Calculations on hydrogen diffusion along the CSL heterointerface of Rh(111) and Ta-terminated TaN(0001) in the WC structure (16:13 coincidence cell, rotation angle 13.9°, TaN strained by 1.5% and 1.5%) with r²SCAN (remark: this method missed its lab check; an idealized interface) yield a segregation energy referenced to the solute's lowest-energy site in bulk Rh (negative values favor segregation) of -0.49 eV.
With r²SCAN, we obtain for a Zn atom (bonded to 4 O; 3.51 Å from the defect) at an O vacancy (charge +2; the missing O was bonded to 1 In and 3 Zn; nearest metals Zn at 2.5 Å, In at 2.8 Å, Zn at 2.9 Å, Zn at 3.0 Å and Zn at 3.1 Å) in non-crystalline In-Zn oxide of metal composition In:Zn = 1:2 (remark: such values missed their lab check; a learned potential made the glass) a nuclear quadrupole coupling constant C_Q of ⁶⁷Zn of 10.7 MHz and an asymmetry parameter η of the electric field gradient tensor of 0.76.
With HSE06, we obtain for the Na<sub>Mg</sub>-Ti<sub>Mg</sub> associate in rock-salt MgO (charge -1, spin 1, about C2v symmetry, nucleus: Ti with 6 O at 2.13 to 2.20 Å, part of the defect and with the most spin) (remark: transition-metal guests' couplings missed their lab check; the orbital term is left out, and may be large) an A<sub>dip</sub>(⁴⁷Ti) (A∥ = A<sub>iso</sub> + 2A_dip) of -7.54 MHz.
Calculations on Co migration by the vacancy mechanism in PtAl2 (Fm-3m) (on Al's site, paired with a vacancy of Al) with r²SCAN yield a net Bader charge of the Co atom in the transition state of -0.04 e, a magnetic moment of Co at the transition state of 1.88 μ_B, a defect relaxation volume in the saddle-point configuration of -3.7 Å³, a shortest Co-Pt interatomic distance at the saddle point of 2.50 Å and a shortest Co-Al interatomic distance at the saddle point of 2.51 Å.
Calculations on the reaction AlH(CH<sub>3</sub>)<sub>2</sub>* → AlH(CH<sub>3</sub>)* + CH<sub>3</sub>* on Al/Ir-terminated IrAl(110) precovered with 2.9 PF<sub>3</sub> per nm² (surface cell area 1.02 nm²) with optB88-vdW//rev-vdW-DF2 (remark: the same calculation in rev-vdW-DF2 missed its lab check on clean surfaces' barriers; a bond is so stretched that an adsorbate may be little more than its pieces; the layer rearranges into a higher form than its reference, and a lower one may exist) yield a forward barrier E<sub>a</sub>,fwd, referenced to the adsorbed reactant of 0.46 eV and an E<sub>a</sub> of the reverse step, with the products adsorbed apart as the reference of 0.75 eV.
With r2SCAN+rVV10//rev-vdW-DF2, we obtain for SiCl4 adsorbed on Si-terminated CoSi2(111) precovered with 3.4 acac per nm² (1.49 nm² cell, acac: acetylacetonate) (remark: the same calculation in rev-vdW-DF2 missed its lab check on clean surfaces; the surface itself rearranges; the layer rearranges into a lower form than its reference; the layer has a lower arrangement that the search missed; the clean surface's cell may differ in width) an adsorption energy relative to that on the clean surface (positive = destabilized) of 0.05 eV.
Calculations on Cl in place of Si at the coincidence phase boundary where Si-terminated NiSi<sub>2</sub>(111) meets Si-terminated 3C-SiC(111) (one solute per 1.13 nm² of interface, lattice-matched at 9:13 surface cells with a 13.9° twist, mismatch strain of 2.9% and 2.9% taken up by SiC) with r²SCAN (remark: this method missed its lab check; an idealized interface, with no sites tried inside the SiC; the conductor would break within itself first) yield a Rice-Wang change in work of separation per solute atom, solute on the NiSi<sub>2</sub> fracture surface (negative if embrittling) of -1.18 eV and a segregation-induced change in W<sub>sep</sub> per unit area (solute staying on the NiSi<sub>2</sub> fracture surface) of -0.17 J/m^2.
Calculations on Si/Ti-terminated TiSi(210) with one Si atom 0.7 Å below the surface replaced by Sb (lattice parameters b < c < a) with rev-vdW-DF2 (remark: this method missed its lab check on pure metals) yield a substitutional impurity formation energy (μ_Sb set by gaseous SbH<sub>3</sub> minus 3/2 H<sub>2</sub>, μ_Si by bulk solid Si) of -0.90 eV and a ΔE<sub>seg</sub> (this site minus the equivalent site at 5.0 Å depth) of -1.27 eV.
Calculations on the aqueous cleavage of the Si-N bond of Si(CH3)2(NH2)-NHSiH3 (a cluster model of SiCN) by H2PO4⁻ (3 further explicit waters, etchant at 1 mol/L, associative path) with ωB97M-V/SMD//B3LYP-D4 (remark: this method missed its lab check; ωB97M-V's Si-N barriers are far below those from measured etch rates) yield an electronic part (gas phase) of the Gibbs activation barrier at 25 °C of 76.0 kJ mol⁻¹, a continuum solvation correction ΔΔG_solv to the free-energy barrier at 25 °C of -104.4 kJ mol⁻¹, a ΔZPE term of the free-energy barrier ΔG‡ at 25 °C of 14.7 kJ mol⁻¹, a thermal enthalpy contribution to the Gibbs free energy of activation at 25 °C of 0.0 kJ mol⁻¹ and a −TΔS contribution to ΔG‡ at 25 °C of 54.0 kJ mol⁻¹.
Calculations on the gas-phase ligand exchange Ru(CH2CHCH2)2(cod) + SiH3N(CH3)2 → Ru(CH2CHCH2)(N(CH3)2)(cod) + SiH3CH2CHCH2 (cod: 1,5-cyclooctadiene) with ωB97X-D3(BJ) yield a length of the first reactant's ruthenium–carbon bond undergoing reaction of 2.17 Å, a Mayer bond order in reactant 1 of the Ru–C bond involved in the reaction of 1.85, a Ru Hirshfeld charge (first reactant) of 0.40 e, a Si–N interatomic distance for the bond undergoing reaction in the second reactant of 1.72 Å, a Si-N Mayer BO (reacting bond, reactant 2) of 1.11 and a Hirshfeld charge of the silicon atom in the second reactant of 0.34 e.
With r2SCAN+rVV10, we obtain for a single Bi atom adsorbed on clean GaAs(110) (remark: this method missed its lab check on barriers) a hopping barrier along the easiest diffusion direction of 0.392 eV and a surface migration energy by the hopping mechanism, second easiest direction of 1.221 eV.
With r2SCAN ΔSCF on r2SCAN+rVV10 geometries, we obtain for a W atom (bonded to 5 Cl, and to 2 Si and 2 Ti of the surface) of intact adsorbed WCl5 on clean C54 TiSi<sub>2</sub>(001) surface (areal coverage of 0.64 per square nanometer) (remark: not checked against measurements; the thin slab distorts; the surface is metastable, as it has a lower form; at best metastable, as a reacted form is lower; about the mean of a spin-split line; less sure for a transition metal in a compound) a W 4f7/2 BE shift from W with 6 bonded F neighbors in WF<sub>6</sub> vapor (WF of the adsorbate-free surface added) of -10.34 eV, an initial-state W 4f7/2 binding energy shift (vs. W bound to 6 F in gaseous WF<sub>6</sub>, work function of the adsorbate-free surface added) of -6.06 eV and a final-state (FS) term of the W 4f7/2 CLS (ref. W bound to 6 F in WF<sub>6</sub> gas, adsorbate-free surface WF added) of -4.28 eV.
Calculations on the S<sub>O</sub>-Cu<sub>i</sub> associate in monoclinic HfO<sub>2</sub> (P2<sub>1</sub>/c) (lowest formation energy configuration for each q) with HSE06 (remark: the supercell may bias an open shell's anisotropy; not checked against measurements) yield a thermodynamic transition level ε(+2/+1) relative to the valence band maximum at a hydrostatic volumetric strain of -1.5% of 2.092 eV, a thermodynamic transition level ε(+2/+1) relative to the valence band maximum at a hydrostatic volumetric strain of +1.5% of 2.228 eV, an ε(+2/+1) − E<sub>VBM</sub> at -2% biaxial (001) strain of 2.172 eV, an ε(+2/+1) − E<sub>VBM</sub> at +2% biaxial (001) strain of 2.155 eV, a defect level E(+2/+1) − E<sub>v</sub>, uniaxially stressed along [100] to -1% strain of 2.122 eV and a defect level E(+2/+1) − E<sub>v</sub>, uniaxially stressed along [100] to +1% strain of 2.191 eV.
Calculations on an N atom (in NH2; bonded to 2 H, and to Al of the surface) of the adsorbed product of the step NH3 → NH2* + H* (NH3 dissociates at a bond to H) on bare α-Al2O3(0001) (coverage 0.73 per nm²) with HSE06 ΔSCF on r2SCAN+rVV10 geometries (remark: not checked against measurements; the product may have lower forms) yield a XPS chemical shift of N 1s vs. N bonded to 3 H in NH<sub>3</sub>(g) of -3.19 eV.
With r²SCAN, we obtain for an O atom (bonded to 2 In, 1 Ga and 1 Zn; 3.57 Å from the defect) at interstitial H (charge +1; as a hydroxyl; nearest metals Ga at 2.4 Å, Zn at 2.7 Å, In at 2.7 Å, Ga at 2.8 Å and In at 3.2 Å) in amorphous 3:2:1 indium-gallium-zinc oxide (remark: such values missed their lab check; a learned potential made the glass) a C_Q(¹⁷O) of -2.69 MHz and an asymmetry parameter η of the electric field gradient tensor of 0.14.
With r2SCAN+rVV10//rev-vdW-DF2, we obtain for the reaction SiH4* → SiH3* + H* on Si-terminated tetragonal WSi2(112) precovered with 7.2 Si per nm² (1.24 nm² cell) (remark: not checked against measurements; the surface itself rearranges; an adsorbed state may be short-lived) a reaction energy E<sub>rxn</sub>, non-interacting separate adsorbates of -1.13 eV.